Computed values

B1WC run on Cd6Te5Se [P31m] (remark: doubtful: it includes the strain energy of another functional's geometry) finished: energy of mixing ΔE_mix (reference states: CdSe and CdTe, both in space group P63mc) = 4.578 meV atom⁻¹
B1WC run on Cd3Te2Se [Cmc2_1] (remark: doubtful: it includes the strain energy of another functional's geometry) finished: energy of mixing ΔE_mix (reference states: CdSe and CdTe, both in space group P63mc) = 5.312 meV atom⁻¹